Computed values

- Na5BO4 in Pmmn: PBE formation energy -1.56 eV/atom
- Nb2ZnSi in I4/mcm: r2SCAN volume 15.8 Å³/atom
- HfK2Cl6 in #162: HSEsol calculated band gap 5.65 eV
- RhTcGeAs in #31: r2SCAN density 9.48 g/cm³, cohesive energy 4.94 eV/atom, states at Fermi level 0.662 per eV per atom
- RbGeBr3 in #33: r2SCAN formation energy -1.20 eV/atom
- P2H6SSe in #2: r2SCAN+rVV10 net magnetic moment 0.00 μB/atom
- GdNaCs2Cl6 double perovskite: PBE largest atomic moment 6.88 μB, magnetisation 0.25 T, lead of parallel spins over the best other order 0.0 meV per magnetic atom
- IrSBr5 in #2: r2SCAN+rVV10 energy above competing phases 5 meV/atom
- NbIrAl in P-62m: r2SCAN volume 16.1 Å³/atom
- FeCsCl4 in #40: r2SCAN+U+rVV10 density 3.00 g/cm³; vs measured: FeCsCl4 (BaSO4 type, Pnma): density = 2.74 g/cm³ (single crystal)
- MnBiTe2I in #12: r2SCAN+rVV10 volume 31.9 Å³/atom
- VAuO4 in #15: PBE density 4.85 g/cm³, energy above competing phases -14 meV/atom, cohesive energy 4.88 eV/atom
- TiVCl4 in P2/c, transition: Néel: r2SCAN+U+rVV10 fit to orders Curie-Weiss temperature by the fit to orders -579 K
- Bi2FeY6 in #189: r2SCAN+rVV10 density 6.63 g/cm³, energy above competing phases 13 meV/atom, cohesive energy 4.52 eV/atom, states at Fermi level 0.83 per eV per atom
- SnBaAg2Se4 in #23: r2SCAN+rVV10 shear modulus 15 GPa, Young's modulus 40 GPa
- Ti2SiO5 in #141, gap: HSE06, wavelength: 589, thickness: 500: r2SCAN with independent particles and HSE06's gap, at 589 nm refractive index at 589 nm, if that lies below the direct gap 2.57, birefringence at 589 nm, if that lies below the direct gap 0.415
- CoLaSiH in #129: r2SCAN density 5.96 g/cm³, energy above competing phases -14 meV/atom, cohesive energy 4.61 eV/atom, states at Fermi level 0.48 per eV per atom
- CrMoO5P in #15, transition: Curie: r2SCAN+rVV10 fit to orders, Monte Carlo Curie temperature by the fit to orders 306 K
- Rh2HgO4 in #227: r2SCAN formation energy -0.79 eV/atom
- Al3FeO6 in #8: r2SCAN+U net magnetic moment 0.00 μB/atom
- C3O3N3Br3 in #42: r2SCAN+D4 density 2.88 g/cm³, energy above competing phases 295 meV/atom
- GaNi3 in #225, treated as non-magnetic: r2SCAN volume 11.1 Å³/atom
- MnSrAs2 in #62: r2SCAN largest atomic moment 3.90 μB, magnetisation 0.00 T, size of the spin polarisation at Fermi level 0.0 %, lead of parallel spins over the best other order -478 meV per magnetic atom
- ThMnBr6 in #146: r2SCAN+U+rVV10 (remark: the magnetic order is undecided) largest atomic moment 4.56 μB, magnetisation 0.00 T, lead of parallel spins over the best other order 0.0 meV per magnetic atom